Calculated properties

At the AM05 level, HfZrTi2Si8 (No. 38) (+2% biaxial strain in the (001) plane, other dimensions held) shows a N(E) within ~0.4 eV of E_F of 0.297 states/eV per atom. According to DFT-PBE, HfTaC2 (No. 12) (P4/mmm order) has a N(E) within ~0.4 eV of E_F of 0.270 states/eV per atom and a total-energy difference E − E(ordered Cm) of 13.76 meV/atom. According to DFT-PBE, ordered Ta0.5Nb0.5N (No. 38) has a N(E) within ~0.4 eV of E_F of 0.091 states/eV per atom. According to DFT-PBE, TaMo5N6 (No. 8) has a N(E) within ~0.4 eV of E_F of 0.515 states/eV per atom. According to revPBE, GaAl2H9 (P-3m1) (remark: doubtful) has a N(E) within ~0.4 eV of E_F of 0.036 states/eV per atom. According to DFT (LDA), Chevrel-phase Mo6SnS8 (+1.6% uniaxial strain along [0001], other dimensions held) (remark: doubtful) has a N(E) within ~0.4 eV of E_F of 0.473 states/eV per atom. At the SCAN level, WRu3O8 (No. 65) shows a N(E) within ~0.4 eV of E_F of 0.461 states/eV per atom. Experiment gives Pt3Mn (Cu3Au type, Pm-3m) an ordered moment of 3.64 μB (for Mn, ordered state). At the DFT-PBEsol level, L12 Pt3Mn (Pm-3m) (spins alternating (111) planes) shows a N(E) within ~0.4 eV of E_F of 1.020 states/eV per atom and a maximum spin magnetic moment on a single atom of 3.774 μB. According to rSCAN, ScCoSi (Pnma) has a N(E) within ~0.4 eV of E_F of 0.461 states/eV per atom. At the DFT-PBE level, TaNb2WC2 (No. 156) shows a N(E) within ~0.4 eV of E_F of 0.391 states/eV per atom. According to DFT-PBEsol, SnSi5Ge5C (Pm) has a N(E) within ~0.4 eV of E_F of 0.123 states/eV per atom. At the DFT (LDA) level, Cr3SnN (No. 166) shows a N(E) within ~0.4 eV of E_F of 1.113 states/eV per atom and a maximum spin magnetic moment on a single atom of 0.904 μB. According to r2SCAN+D3(BJ), Ge2Si5C5 (No. 8) (+2.25% shear strain between [010] and [100]) has a N(E) within ~0.4 eV of E_F of 0.120 states/eV per atom, an E_strain of 0.140 meV/atom and a shear stress of 0.117 GPa. At the DFT-PBE level, TiVO4 (No. 7) (remark: doubtful: the average over energy may be far from the value at the Fermi level itself, and can even change the other way) shows a N(E) within ~0.4 eV of E_F of 0.369 states/eV per atom. According to DFT-PBE, CdMn2Te3 (No. 156) (-2% uniaxial strain along [0001]) has a N(E) within ~0.4 eV of E_F of 0.307 states/eV per atom, a maximum spin magnetic moment on a single atom of 4.081 μB, an E_strain of 1.548 meV/atom and a uniaxial stress (tension positive) of -0.991 GPa. According to DFT (LDA), ordered Hf0.5Zr0.5N (No. 156) (at 12 GPa) has a N(E) within ~0.4 eV of E_F of 0.246 states/eV per atom. According to DFT-PBEsol, Fe2CoPtNi8 (Amm2) (-1.2% uniaxial strain along [001]) has a N(E) within ~0.4 eV of E_F of 1.069 states/eV per atom, a spin polarisation of the electronic states near the Fermi level of -50.50 %, a maximum spin magnetic moment on a single atom of 2.772 μB, an E_strain of 1.437 meV/atom and a uniaxial stress (tension positive) of -3.502 GPa. According to DFT (LDA), Al2Au (I4/mcm) (on the lattice of Al2Cu) has a N(E) within ~0.4 eV of E_F of 0.276 states/eV per atom. According to rSCAN, HfTi5C3N3 (No. 8) has a N(E) within ~0.4 eV of E_F of 0.298 states/eV per atom. According to DFT (LDA), WO2 (No. 14) has a N(E) within ~0.4 eV of E_F of 0.212 states/eV per atom. At the DFT-r2SCAN level, Au4In7Sb (No. 38) (+3% uniaxial strain along [010]) shows a N(E) within ~0.4 eV of E_F of 0.321 states/eV per atom, an E_strain of 4.006 meV/atom and a uniaxial stress (tension positive) of 1.670 GPa. At the DFT (LDA) level, BaCo2AsPO8 (No. 146) (-1% biaxial strain in the (0001) plane) (remark: doubtful) shows a N(E) within ~0.4 eV of E_F of 0.321 states/eV per atom and a spin polarisation of the electronic states near the Fermi level of -99.07 %. According to DFT-r2SCAN, WMoTa2S8 (No. 156) has a N(E) within ~0.4 eV of E_F of 0.305 states/eV per atom. At the r2SCAN+rVV10 level, pyrite-type PdSe2 shows a N(E) within ~0.4 eV of E_F of 0.548 states/eV per atom. At the DFT-PBEsol level, TiCo2Ta (No. 123) (+1.2% shear strain between [001] and [110]) shows a N(E) within ~0.4 eV of E_F of 1.083 states/eV per atom, a maximum spin magnetic moment on a single atom of 0.833 μB, an E_strain of 0.425 meV/atom and a shear stress of 0.870 GPa. According to WC, W3TaGeSi7 (No. 8) has a N(E) within ~0.4 eV of E_F of 0.216 states/eV per atom. At the DFT-PBE level, FeCo3S8 (No. 148) (-2% biaxial strain in the (0001) plane) shows a N(E) within ~0.4 eV of E_F of 0.476 states/eV per atom, a spin polarisation of the electronic states near the Fermi level of 48.59 %, a maximum spin magnetic moment on a single atom of 0.785 μB and a mean in-plane stress σ_∥ (positive = tensile) of -5.218 GPa. According to DFT-PBEsol, LaIr3GeSi (P6/mmm) (remark: doubtful) has a N(E) within ~0.4 eV of E_F of 0.295 states/eV per atom. At the DFT-PBEsol level, Ag2CoSn (Pm) (spins alternating (010) planes) shows a N(E) within ~0.4 eV of E_F of 0.749 states/eV per atom, a maximum spin magnetic moment on a single atom of 1.409 μB and an E − E(FM start) of -10.47 meV per Co atom. At the DFT-PBEsol level, EuSi3 (No. 123) shows a N(E) within ~0.4 eV of E_F of 0.667 states/eV per atom and a maximum spin magnetic moment on a single atom of 6.412 μB. According to DFT-r2SCAN, WMoC (No. 30) (+3% uniaxial strain along [100], other dimensions held) has a N(E) within ~0.4 eV of E_F of 0.516 states/eV per atom, an E_strain of 17.51 meV/atom and a uniaxial stress (tension positive) of 14.75 GPa. According to RPBE, ordered Hf0.5Zr0.5C (No. 74) has a N(E) within ~0.4 eV of E_F of 0.151 states/eV per atom.